rhombohedral In3Al2P2As3 (R3m), (0001) in-plane biaxial strain of -1%
functional: r2SCAN
lowest zone-center optical phonon frequency (negative if imaginary): 36.58 1/cm